Simulation summary

| formula | space group | system | theory | result |
|---|---|---|---|---|
| K<sub>4</sub>CdSb<sub>2</sub> | R-3m | - | r2SCAN+rVV10 | formation energy per atom -0.53 eV/atom |
| Na<sub>3</sub>AsS<sub>4</sub> | P-42<sub>1</sub>c | - | r2SCAN, of the electrons alone, at long wavelengths | n 2.038; birefringence Δn 0.013 |
| Ac<sub>2</sub>Hf<sub>3</sub>O<sub>9</sub> | P-3c1 | - | r2SCAN, of the electrons alone, at long wavelengths | n 2.056; birefringence Δn 0.039 |
| BaCu6P2 | P4/mmm | - | r²SCAN | density 6.68 g/cm³; formation energy with respect to competing phases 2 meV atom⁻¹; atomisation energy per atom 3.95 eV/atom; D(E<sub>F</sub>) 0.28 per eV per atom |
| MgNiGe | Pnma | - | r²SCAN | solar absorptance of a flat surface 39 %; −Re(ε)/Im(ε) at a wavelength of 633 nm 0.41; reflectance R at λ = 633 nm 59 %; visible light transmittance of a film 10 nm thick 35 %; polarization-dependent reflectance difference (633 nm) 11 points; ⟨ε<sub>2</sub>^inter⟩ (λ = 800–2500 nm) 38.2 |
| Nowotny–Juza LiCdP | - | - | PBEsol | magnetic moment per atom 0.00 μB per atom |
| LiZr2RhIn2 | P4/mmm | - | r²SCAN | largest atom-resolved magnetic moment 0.16 μ_B; magnetization 0.06 T; magnitude of the spin polarization at the Fermi level 21 %; energy by which FM order is favored over the best competing order 5 meV per magnetic atom |
| BaPbTi2O6 | I4mm | - | HSE06 | calculated band gap 3.24 eV |
| Ba<sub>2</sub>LaGaO<sub>5</sub> | Ima2 | temperature: 300 | r²SCAN | lattice thermal conductivity along the most conductive direction at room temperature (BTE, r2SCAN) 1.73 W/m-K; mean κ<sub>lat</sub> at room temperature with no phonon–isotope scattering (r2SCAN phonon BTE) 1.56 W/m-K; fractional four-phonon contribution to the inverse lifetime of heat-carrying phonons at room temperature from Boltzmann transport theory at the r2SCAN level 16 %; κ-weighted median phonon MFP (r2SCAN, BTE, 300 K) 17.3 nm |
| CoSCl<sub>8</sub> | I2<sub>1</sub>2<sub>1</sub>2<sub>1</sub> | - | time-dependent LDA | energy loss at the strongest EEL peak by time-dependent density functional theory 22.9 eV |
| KNaCl2 | R-3m | gap: G0W0 | the Bethe-Salpeter equation (on r2SCAN's bands, from G0W0's gap) | calculated excitation energy of the lowest bright exciton (using the G0W0 quasiparticle gap) 7.46 eV |
| Heusler Cu<sub>2</sub>ZrAl | Fm-3m | - | PBEsol | smallest principal value of the phonon-limited resistivity tensor at room temperature 17.45 μΩ cm; ρ<sub>max</sub>/ρ<sub>min</sub> over crystal directions 1.00; ρ<sub>ph</sub>(77 K) from Ziman's resistivity formula 3.28 μΩ cm; temperature coefficient of the phonon-limited resistivity at room temperature 0.35 % per K; Drude scattering time τ at room temperature 9.8 fs; plasma frequency (PBEsol) 5.36 eV |
| SrAs | P6<sub>3</sub>/mmc | - | r2SCAN+rVV10 | solar absorptance of a flat surface 58 %; −Re(ε)/Im(ε) at a wavelength of 633 nm 0.00; reflectance R at λ = 633 nm 36 %; visible light transmittance of a film 10 nm thick 77 %; polarization-dependent reflectance difference (633 nm) 42 points; second-highest principal plasma energy divided by the highest 0.09 |
| La<sub>2</sub>H<sub>5</sub> | R-3m | - | r2SCAN+rVV10 | formation energy with respect to competing phases 23 meV atom⁻¹; D(E<sub>F</sub>) 0.13 per eV per atom |
| Li2CdGeO4 | Pmn21 | - | r²SCAN | density 4.70 g/cm³; formation energy with respect to competing phases -23 meV atom⁻¹; atomisation energy per atom 4.37 eV/atom |
| WSF<sub>4</sub> | I4mm | - | r2SCAN+rVV10 | magnetic moment per atom 0.00 μB per atom |